Within hybrid DFT (HSE06), Ga_{Sn}–Al_{Sn} in rutile SnO2 (#136) is found to have a total magnetic moment in charge state -1 of 1 Bohr magnetons and a total magnetic moment in charge state -2 of 0 Bohr magnetons.

The point defect Sr_{i} in SrTiO3 (#167) (optimal growth conditions for forming the defect) was studied in r2SCAN with HSE06 band edges (remark: By its imaginary polar vibration the perfect crystal would distort at 0 K, and these numbers are for the undistorted form), where its formation energy at the VBM for charge state +2 equals 0.06 eV, its formation energy at the VBM for charge state +1 equals 3.46 eV and its formation energy at the VBM for charge state 0 equals 6.86 eV.

Within r2SCAN+rVV10, the (11-1) surface of Sr3Si2As4 (C2/c) (ending in SrAs over Sr) is found to have a shift of the outer As atoms toward the vacuum, relative to the slab midplane of 0.04 Å and a shift of the outer Sr atoms toward the vacuum, relative to the slab midplane of 0.31 Å.

Within r2SCAN+rVV10, the (0001) surface of Mg3Sb2 (P-3m1) (ending in Mg over Sb, from the bulk band edges) is found to have an ionization potential (IP) of 3.5 eV. Experiment gives Mg3Sb2 (P-3m1) an ionisation energy of 3.8 eV (photoemission threshold).